First-principles data

crystal; space group; functional; result
Ag2CuF6Ni; P2_1/c; r2SCAN+U; "Ag-site V_zz 2.85 ×10²¹ V/m²; asymmetry parameter η of the Ag EFG tensor 0.87; Cu-site V_zz -24.8 ×10²¹ V/m²; asymmetry parameter η of the Cu EFG tensor 0.01; Cu quadrupolar coupling magnitude 132 MHz; highest ν_NQR(Cu) 66.1 MHz"
As3O9Y; Cc; r2SCAN; "Y-site V_zz 3.07 ×10²¹ V/m²; asymmetry parameter η of the Y EFG tensor 0.91"
NiScSn3; Cmmm; r2SCAN; "Sc-site V_zz -0.31 ×10²¹ V/m²; asymmetry parameter η of the Sc EFG tensor 0.49; Sc quadrupolar coupling magnitude 1.66 MHz; highest ν_NQR(Sc) 0.346 MHz; Ni-site V_zz -2.05 ×10²¹ V/m²; asymmetry parameter η of the Ni EFG tensor 0.66"
Br4NaNbO; C2; r2SCAN+rVV10; "Na-site V_zz -0.23 ×10²¹ V/m²; asymmetry parameter η of the Na EFG tensor 0.60; Na quadrupolar coupling magnitude 0.571 MHz; highest ν_NQR(Na) 0.303 MHz; Nb-site V_zz -18.7 ×10²¹ V/m²; asymmetry parameter η of the Nb EFG tensor 0.06"